First-principles data

PtNiSr2O6 [C2/m, #12] / r2SCAN+U / total magnetic moment per atom 0.40 μ_B/atom
MgInGa2 [Cmcm] / r2SCAN / interband contribution to ε_2 at 0.5 eV 61 / interband contribution to ε_2 at 0.75 eV 38 / interband contribution to ε_2 at 1 eV 40 / interband contribution to ε_2 at 1.25 eV 48 / interband contribution to ε_2 at 1.5 eV 41 / interband contribution to ε_2 at 2 eV 39